Computed values

formula; symmetry; method; result
AuPd3Sn; C2/c, No. 15; r²SCAN; "average QTAIM atomic volume of Pd 16.1 Å^3; average QTAIM atomic volume of Au 18.1 Å^3; average QTAIM atomic volume of Sn 15.8 Å^3"
Al4Si6Y3; P-3m1, No. 164; r²SCAN; "average QTAIM atomic volume of Y 16.0 Å^3; average QTAIM atomic volume of Al 8.0 Å^3; average QTAIM atomic volume of Si 29.5 Å^3"
Cl5LiMgTl2; Cmc21, No. 36; r²SCAN+rVV10; "average QTAIM atomic volume of Li 3.6 Å^3; average QTAIM atomic volume of Tl 29.7 Å^3; average QTAIM atomic volume of Mg 5.7 Å^3; average QTAIM atomic volume of Cl 31.6 Å^3"
AgSeSnTe; R-3m, No. 166; r²SCAN+rVV10; "average QTAIM atomic volume of Ag 19.8 Å^3; average QTAIM atomic volume of Sn 22.3 Å^3; average QTAIM atomic volume of Te 39.4 Å^3; average QTAIM atomic volume of Se 25.6 Å^3"
C14H10Cl4FeO2S7; P-1, No. 2; r²SCAN+rVV10; "average QTAIM atomic volume of Fe 11.1 Å^3; average QTAIM atomic volume of H 6.3 Å^3; average QTAIM atomic volume of C 9.2 Å^3; average QTAIM atomic volume of O 14.4 Å^3; average QTAIM atomic volume of S 23.6 Å^3; average QTAIM atomic volume of Cl 33.2 Å^3"
AuCuPd2Sc4; R-3m, No. 166; r²SCAN; "average QTAIM atomic volume of Sc 11.1 Å^3; average QTAIM atomic volume of Pd 25.7 Å^3; average QTAIM atomic volume of Cu 21.2 Å^3; average QTAIM atomic volume of Au 27.6 Å^3"
Ag5Cu3; P4mm, No. 99; r²SCAN; "average QTAIM atomic volume of Cu 12.3 Å^3; average QTAIM atomic volume of Ag 16.8 Å^3"
Y2Fe3Ge4; Cmce; r²SCAN; "average QTAIM atomic volume of Y 15.0 Å^3; average QTAIM atomic volume of Fe 13.9 Å^3; average QTAIM atomic volume of Ge 20.3 Å^3"
C8H12N2O2; P21/c, No. 14; r²SCAN+rVV10; "average QTAIM atomic volume of C 8.8 Å^3; average QTAIM atomic volume of H 5.8 Å^3; average QTAIM atomic volume of O 15.2 Å^3; average QTAIM atomic volume of N 8.7 Å^3"
Nb5Si4; P63/mcm; r²SCAN; "average QTAIM atomic volume of Nb 14.5 Å^3; average QTAIM atomic volume of Si 17.2 Å^3"
Ir2Se4Zn; Fd-3m, No. 227; r²SCAN; "average QTAIM atomic volume of Zn 16.5 Å^3; average QTAIM atomic volume of Ir 17.3 Å^3; average QTAIM atomic volume of Se 23.4 Å^3"
BaCuLa2S4; Cmcm, No. 63; r²SCAN+rVV10; "average QTAIM atomic volume of Ba 26.9 Å^3; average QTAIM atomic volume of La 21.6 Å^3; average QTAIM atomic volume of Cu 13.9 Å^3; average QTAIM atomic volume of S 29.0 Å^3"
MnNi4Pt5; Pmmm, No. 47; r²SCAN; "average QTAIM atomic volume of Mn 9.7 Å^3; average QTAIM atomic volume of Ni 10.0 Å^3; average QTAIM atomic volume of Pt 17.0 Å^3"
BaCr2O4; Pmmn, No. 59; r²SCAN+U; "average QTAIM atomic volume of Ba 25.8 Å^3; average QTAIM atomic volume of Cr 7.8 Å^3; average QTAIM atomic volume of O 13.3 Å^3"
C16H6Cl14Si2; P-1; r²SCAN+rVV10; "average QTAIM atomic volume of Si 4.5 Å^3; average QTAIM atomic volume of C 9.3 Å^3; average QTAIM atomic volume of H 6.2 Å^3; average QTAIM atomic volume of Cl 30.9 Å^3"
CrMnPd14; P4/mmm, No. 123; r²SCAN; "average QTAIM atomic volume of Cr 10.5 Å^3; average QTAIM atomic volume of Mn 10.6 Å^3; average QTAIM atomic volume of Pd 15.5 Å^3"
Cl6CuRb2V; P-3m1, No. 164; r²SCAN+U+rVV10; "average QTAIM atomic volume of Rb 27.1 Å^3; average QTAIM atomic volume of Cu 11.3 Å^3; average QTAIM atomic volume of V 9.3 Å^3; average QTAIM atomic volume of Cl 28.1 Å^3"
Ag3In9Sr; C2/m, No. 12; r²SCAN; "average QTAIM atomic volume of Sr 21.6 Å^3; average QTAIM atomic volume of Ag 21.6 Å^3; average QTAIM atomic volume of In 25.5 Å^3"
Fe3O6Ti; P1, No. 1; r²SCAN+U; "average QTAIM atomic volume of Fe 8.2 Å^3; average QTAIM atomic volume of Ti 6.9 Å^3; average QTAIM atomic volume of O 12.0 Å^3"
CsHgI5Sr; C2/c, No. 15; r²SCAN+rVV10; "average QTAIM atomic volume of Cs 41.5 Å^3; average QTAIM atomic volume of Sr 20.7 Å^3; average QTAIM atomic volume of Hg 28.4 Å^3; average QTAIM atomic volume of I 56.3 Å^3"
CoIrSb2Zr2; Pm, No. 6; r²SCAN; "average QTAIM atomic volume of Zr 14.5 Å^3; average QTAIM atomic volume of Co 16.3 Å^3; average QTAIM atomic volume of Ir 24.3 Å^3; average QTAIM atomic volume of Sb 24.9 Å^3"
F5FrGe; Imma, No. 74; r²SCAN; "average QTAIM atomic volume of Fr 38.1 Å^3; average QTAIM atomic volume of Ge 5.6 Å^3; average QTAIM atomic volume of F 15.9 Å^3"
F7Rb3Si; P4/mbm, No. 127; r²SCAN; "average QTAIM atomic volume of Rb 24.9 Å^3; average QTAIM atomic volume of Si 2.3 Å^3; average QTAIM atomic volume of F 14.8 Å^3"
Ag3F; Pmm2, No. 25; r²SCAN; "average QTAIM atomic volume of Ag 17.6 Å^3; average QTAIM atomic volume of F 11.4 Å^3"